1. Mg2SnPBr3 (space group P4/nmm, No. 129): r2SCAN+rVV10 magnetic moment 0.0 μ_B/atom
2. Ag2S2O5 (space group Imm2, No. 44): r2SCAN+rVV10 volume per atom 14 Å3/atom
3. Mn4AsPo2 (space group I4/mmm, No. 139): r2SCAN meta-GGA energy change from FM to the most stable non-FM ordering -278 meV per magnetic atom
4. TiW2O6 (space group Cmmm): r2SCAN+U magnetic moment 0.0 μ_B/atom